First-principles data

[mBJ] orthorhombic Ta2SbO7F in Cmmm (remark: doubtful): direction-averaged hole mass mh (harmonic mean) = 2.708 m_e
[r²SCAN+D3(BJ)] trigonal Al2Mg2S3Te2 in P-3m1: direction-averaged hole mass mh (harmonic mean) = 0.371 m_e
[rSCAN] tetragonal ordered AlP0.5As0.5 in I-42d: direction-averaged hole mass mh (harmonic mean) = 0.315 m_e
[SG4] trigonal ZnHgMg2Te4 in P3m1: direction-averaged hole mass mh (harmonic mean) = 0.188 m_e
[r2SCAN] trigonal HgCd2MgTe4 in P3m1: direction-averaged hole mass mh (harmonic mean) = 0.195 m_e
[OFR2] cubic ordered Rb0.5K0.5Cl in Fm-3m: direction-averaged hole mass mh (harmonic mean) = 1.544 m_e
[HSE06] rhombohedral ordered ZrSe0.25S1.75 in R3m: direction-averaged hole mass mh (harmonic mean) = 0.578 m_e, enthalpy of mixing ΔH_mix from the Fd-3m end members ZrS2 and ZrSe2 = 0.622 meV atom⁻¹
[r2SCAN] tetragonal barium thioaluminate (BaAl2S4) in P4/nbm (remark: doubtful): direction-averaged hole mass mh (harmonic mean) = 0.908 m_e